When Ga₂La₃Rh₄Si₂ (space group Immm) is calculated with r²SCAN, the average Bader charge of La is 1.52 e, the average Bader charge of Rh is -1.11 e, the average Bader charge of Ga is -0.53 e and the average Bader charge of Si is 0.46 e.